{"compound": "scheelite lutetium niobate", "space_group": "I4_1/a", "system": "W_{Nb}", "method": "r2SCAN with HSE06 band edges", "remark": "further charges may be stable", "transition level above valence band (+1/0) [eV]": 3.98, "transition level below conduction band (+1/0) [eV]": 1.37}